First-principles data

La3B2C2As2 (C2/m) by SCAN (remark: doubtful: it includes the strain energy of another functional's geometry) -> formation energy -0.66 eV per atom
In3Al2As4Sb (R3m) by r²SCAN -> formation energy -0.39 eV per atom
Mn5Ru (Amm2) by DFT-LDA -> formation energy -0.02 eV per atom
In3Ga4P4As3 (R3m) by SevenNet-l3i5 (machine-learned potential) -> formation energy -0.29 eV per atom
Ti3Nb3Ge2Si (P-62m) by rSCAN -> formation energy -0.67 eV per atom
Ba2Zn7Sn (P-4m2) by GGA-PBEsol -> formation energy -0.23 eV per atom
LaZrNi2Ge2 (P-3m1) by vdW-DF2 -> formation energy -0.66 eV per atom
Pb3Sn2SSe4 (R3m) by MACE-MPA-0 (machine-learned potential) -> formation energy -0.51 eV per atom
Al2W2O7 (C2/m) by GGA-PBEsol -> formation energy -2.01 eV per atom
Ag5Cu3 (Amm2) by BEEF-vdW (remark: doubtful: it includes the strain energy of another functional's geometry) -> formation energy 0.09 eV per atom
BaNbP2 (R-3m) by HSE (remark: doubtful: it includes the strain energy of another functional's geometry) -> formation energy -0.88 eV per atom
BiAsSe3 (R3m) by r2SCAN+D4 -> formation energy -0.24 eV per atom
Cu2PbSe2Te (Imm2) by GGA-PBEsol -> formation energy -0.12 eV per atom
Zn9Te2SeC9 (P-62m) by GGA-PBEsol -> formation energy 0.80 eV per atom
V8Ir (I4/mmm) by PET-OMat-S (machine-learned potential) -> formation energy -0.23 eV per atom
OsS2Cl12 (C2/m) by rVV10 -> formation energy -0.48 eV per atom